First-principles data

[ωB97M-V//ωB97X-D3(BJ)] the gas-phase dissociation AlCp⁺ → Al⁺ + Cp (remark: not checked against measurements): 0 K dissociation energy = 2.07 eV
[HSE06] ordered Hf0.5Zr0.5O2 [P2_1], B_{Hf} center, an ordered alloy, with the pure elements as reservoirs (remark: a hybrid suits this metal reservoir poorly; not checked against measurements): energy of defect formation with the Fermi level at the gap centre = 5.47 eV, energetically most favorable charge state, Fermi level halfway between VBM and CBM = -1 e, defect formation energy at the valence band maximum (q = +3) = 4.05 eV, defect formation energy at the valence band maximum (q = +2) = 4.88 eV, defect formation energy at the valence band maximum (q = +1) = 5.72 eV, defect formation energy at the valence band maximum (q = -1) = 8.34 eV
[HSE06] monoclinic HfO2, Fe_{i} center, charge +1, spin 3/2, about Ci symmetry, nucleus: Fe with 4 O at 2.01 to 2.04 Å and 2 Hf at 2.48 Å, part of the defect and with the most spin: Voronoi spin population of the atom = 2.934 electrons, integrated s spin density inside the atomic PAW sphere = 0.012 electrons, spin-up minus spin-down p occupation in the atom's PAW sphere = 0.011 electrons, d-projected spin magnetization within the atom's PAW sphere = 2.893 electrons
[r2SCAN+rVV10] Si30C10O55H30 model of organosilicate glass (SiCOH) with a methyl-to-silicon ratio of 1:3, reaction Si-CH3 + NH3 → Si-NH2 + CH4 of one molecule with one Si-CH3 bond, at one 1.84 Å bond picked for a low transition state, with the attacked Si bonded to 3 O and 1 C, and the leaving C to 3 H and 1 Si at angles of 107°, 113° and 114° to the bond, at the transition state (remark: the glass is a bond-switching model): atoms-in-molecules (AIM) charge on the Si undergoing attack = 3.19 e, partial charge (Bader) on the leaving C = -0.52 e, partial charge (Bader) on the molecule's N = -1.52 e, partial charge (Bader) on the transferred H = 0.45 e
[r2SCAN + Landauer transport] Co substituting for Si at the Σ3 (112)[1-10] symmetric tilt grain boundary in fluorite CoSi2, 2.89 solute atoms per nm² (remark: this method missed its lab check on pure metals' clean boundaries; what a magnetic solute adds depends strongly on the functional; the functionals differ on the solute's moment; may not be converged): specific resistance for spin-up electrons = 3.77 fΩ m², spin-down specific resistance = 4.25 fΩ m²
[ωB97M-V//PBE0-D3(BJ)] gaseous Pt(EtCp)2: ground-state spin multiplicity = 1
[a collision-limit estimate on r2SCAN-D4//PBE0-D3(BJ)] the gas-phase reaction Ru(dmae)2 → Ru(dmae) + dmae, dmae: 2-dimethylaminoethoxo (remark: not checked against measurements; a ground state's spin is unsure): maximum possible log10 k∞ at 200 °C, k∞ in s⁻¹ = -30.6, maximum possible log10 k∞ at 300 °C, k∞ in s⁻¹ = -21.5, maximum possible log10 k∞ at 400 °C, k∞ in s⁻¹ = -15.1
[CCSD(T)//PBE0-D3(BJ)] gas-phase reaction SiMe2Cl2 + HF → SiMe2FCl + HCl: ΔH(298 K) of reaction = -47.3 kJ mol⁻¹
[detailed balance with unit sticking on RPBE//rev-vdW-DF2] Al(N(CH3)2)2I on the Al termination of Al3Ta(110) (remark: the same calculation in rev-vdW-DF2 missed its lab check on binding energies): log10 k_des (s⁻¹) at 200 °C = 4.3, log10 k_des (s⁻¹) at 300 °C = 7.1, log10 k_des (s⁻¹) at 400 °C = 8.9
[TASK on r2SCAN geometries] ZnO (P63mc) with H on 2.08% of the O sites (8.8×10²⁰ cm⁻³), periodic array of neutral dopants, at the undoped r2SCAN lattice, site symmetry 3m, no spin-orbit coupling (remark: not checked against measurements; another form is close in energy, and other methods may prefer it): Fermi level referenced to the CBM in the charged, jellium-compensated undoped cell with as many conduction electrons = 0.987 eV
[rev-vdW-DF2] MoH2Cp2 adsorbed on Mo(110) (remark: this method missed its lab check; some starts fell apart, so it may be short-lived): Ead (negative = bound) = -2.98 eV, formation energy E_f with respect to solid molybdenum and gaseous CH4 and H2 = 8.81 eV
[RPBE//r2SCAN+rVV10] bare Ge(100), with buckled dimers (p(2×2)), reaction Hf(NMe2)3* → Hf(NMe2)2* + NMe2* (further dissociation; following Hf(NMe2)4 → Hf(NMe2)3* + NMe2*; the grafted Hf is bonded to three Ge of the surface), 1.28 nm² cell (remark: not checked against measurements): ΔE‡ (from an intermediate) = 2.36 eV, energy barrier of the reverse step = 0.10 eV
[r2SCAN-D4/SMD//B3LYP-D4 with 12 explicit outer waters] acid dissociation [SbF(OH)5]⁻ ⇌ [SbOF(OH)4]²⁻ + H⁺ in aqueous solution (remark: the same calculation in ωB97M-V/SMD missed its lab check; the method's mean absolute error on like measurements is 2.6 log units): acid dissociation exponent at 25 °C = 9.9
[ωB97M-V/C-PCM//B3LYP-D4] cleavage of the In–O bond by H2O2 (O–O bond retained) in water for the In(OH)2(H2O)-OIn(OH)2(H2O) cluster model of In2O3, 3 further explicit waters, etchant at 1 mol/L, a path on which the metal first binds the new group (remark: this method missed its lab check; includes the metal's uptake of water; the metal may hold too few waters; forms with a further bridge, which can be much lower, were left out): ΔGRC relative to isolated reactants (T = 25 °C) = -43.7 kJ mol⁻¹, first transition-state free energy referenced to the reactants at infinite separation (indium–oxygen bond formation, 25 °C) = -29.5 kJ mol⁻¹, Gibbs free energy at 25 °C of intermediate Int1 (after the metal binds a new ligand other than water, before bond cleavage) referenced to the infinitely separated reactants = -50.7 kJ mol⁻¹, ΔG‡ of TS2 (2 H transfers) measured from the separated reactants at 25 °C = -46.9 kJ mol⁻¹, ΔG(IM2) relative to isolated reactants (bond unbroken, new metal-bound group other than H₂O, T = 25 °C) = -60.0 kJ mol⁻¹, Gibbs energy ΔG of the In–O bond-breaking transition state TS3 at 25 °C referenced to infinitely separated reactants = -16.4 kJ mol⁻¹
[a collision-limit estimate on ωB97M(2)//PBE0-D3(BJ) with Lindemann falloff] gas-phase reaction vtms → Si(CH3)3 + CH2CH, vtms: vinyltrimethylsilane, SiC5H12 (remark: not checked against measurements): log10 of the upper-bound first-order rate constant (s⁻¹) at 300 °C under 100 Pa of N2 = -19.6
[PBEsol] Si at the Rh/TiN coincidence phase boundary with (111) planes facing each other and Ti-terminated TiN, one solute atom per 1.00 nm², matched at 16:13 surface cells, rotated by 13.9°, TiN strained by -0.4% and -0.4% (remark: the same calculation in r2SCAN missed its lab check; an idealized interface, with no sites tried inside the TiN; the conductor would break within itself first): Rice-Wang ΔW_sep per solute, solute retained on the cleaved Rh surface (< 0 embrittling) = -0.63 eV
[PBEsol (partly with r2SCAN force constants) + T-matrix and Boltzmann transport] alpha-Ga2O3, H_{O} center, charge +1, no free-carrier scattering, 1e20 defects/cm³, averaged over directions (remark: the same calculation in r2SCAN missed its lab check on dopants that give free carriers; the defect's scattering is probably a little low): phonon heat conductivity at a temperature of 200 K = 23.4 W/m-K, phonon heat conductivity at a temperature of 400 K = 10.4 W/m-K, phonon heat conductivity at a temperature of 600 K = 6.86 W/m-K
[r2SCAN ΔSCF on r2SCAN+rVV10 geometries] α-quartz SiO2(0001) with a geminal silanol surface concentration of 9.7 × 10¹⁴ cm⁻², N atom (in C8H26N4Sn; bonded to 2 C and Sn; one of 2 alike) of reacted Sn(NMe2)4 (turned into C8H26N4Sn (with H2 from the slab, on O)), coverage 0.70 per nm² (remark: its lab check passed, but had no case like this; other products may be lower): N 1s binding energy (referenced to the vacuum level of the adsorbate-free surface, calibrated to one measured line) = 404.18 eV
[LAK with a full core hole on r2SCAN geometries] non-crystalline In-Zn oxide of metal composition In:Zn = 1:3, O atom (neighbours Zn at 1.90 Å (which has 4 O), Zn at 2.04 Å (4 O), In at 2.14 Å (5 O), In at 2.19 Å (6 O)), defect-free, quenched sample 2, 1 eV broadening, energy scale calibrated to ZnO's measured peak (remark: not checked against measurements; a learned potential made the glass): O K-edge XAS peak cross-section (1st of 4 peaks) = 0.81 Mb, maximum cross-section σ_max of O K-edge absorption peak 2 of 4 = 0.96 Mb, O K-edge absorption cross section at the 3rd of 4 peaks = 0.33 Mb, oxygen K-edge X-ray absorption cross section at peak 4 of 4 = 0.38 Mb
[r2SCAN ΔSCF on r2SCAN+rVV10 geometries] TiN(111), with a full layer of O in the places of the next N, and H on one O in three, surface Ti atom (bonded to 3 O, and to O and 2 Cl of the adsorbate; 1.1 Å above the adsorbate-free surface's top heavy atom) beside intact adsorbed MoOCl4, coverage 1.08 per nm² (remark: its lab check passed, but had no case like this; an idealized termination; a bond of the surface opens; may include a change of magnetic state): EB(Ti 2p3/2) − EB(substrate Ti 2p3/2) = 0.12 eV, final-state contribution to the Ti 2p3/2 core-level shift relative to the substrate peak = -0.17 eV
[rev-vdW-DF2] cyclo[CH(SiCl)CHCHCHCH] adsorbed on Si-terminated C49-TiSi2(021) (axes a < c < b): adsorbate net charge from Bader charge analysis = -1.05 e, ΔΦ upon adsorption (1 adsorbate per 1.36 nm²) = -0.29 eV, highest adsorbate normal-mode frequency (harmonic approximation) = 3115 cm^-1
[r2SCAN+rVV10] wurtzite AlN with Lu on 16.7% of the cation sites, (0001) film at +1% biaxial strain, one quasi-random Al40Lu8N48 cell: Bader charge of Al (average) = 2.49 e, Bader charge of Lu (average) = 1.94 e, Bader charge of N (average) = -2.40 e
[LC-ωPBE-D3(BJ)/SMD//B3LYP-D4] aqueous SiH3-H + H2O reaction (Si-H cleavage), 3 further explicit waters, in pure water, direct path with no adduct (remark: this method missed its lab check; the change with temperature is unreliable): common logarithm of the transition-state theory (TST) rate per bond per second in pure water at 80 °C = -7.0, common logarithm of the transition-state theory (TST) rate per bond per second in pure water at 160 °C = -4.7
[LDA] t-phase Hf0.5Zr0.5O2 (space group P42/nmc) with 6.25 cation% Sn, stress-free, one quasi-random Hf15Zr15Sn2O64 cell (remark: the same calculation in r2SCAN+rVV10 missed its lab check; functionals disagree widely): average clamped static dielectric constant = 52.5, smallest principal component of the clamped static dielectric tensor = 24.9, median principal value of the static relative permittivity tensor, constant strain = 64.8, largest principal static relative permittivity ε^S = 67.7